Calculated properties

crystal; symmetry; case; functional; remark; result
ZrSi2; Cmcm; Pt on Si's site, the lowest of the inequivalent sites, rich limits set by the pure elements or spontaneous vacancies, ignoring other compounds; RPBE on r²SCAN geometries; not checked against measurements; "heat of solution of bulk platinum at the Zr-rich limit -1.81 eV; heat of solution of bulk platinum at the Si-rich limit -0.98 eV"
Ru1 Ti1; Pm3̄m; titanium-site tin; r2SCAN; not checked against measurements; Sn impurity formation energy, referenced to bulk Sn and bulk Ti 0.88 eV
titanium monosilicide; Pnma; titanium-site niobium; optB86b-vdW on r²SCAN geometries; not checked against measurements; Nb impurity formation energy, referenced to bulk Nb and bulk Ti 0.32 eV
Al1 N2 Ti1; I4₁/amd; argon in an interstitial position, most stable site, Ar takes a site of N and pushes that atom out, Ar next to 3 Al and 5 N and 3 Ti, host N displaced off the lattice sites, Ar taken from Ar gas; r²SCAN+rVV10 on rescaled r²SCAN geometries; "not checked against measurements; the small cell strains the interstitial, raising its energy"; "E_sol (no ZPE) 14.15 eV; solution energy including r2SCAN zero-point energy 14.20 eV"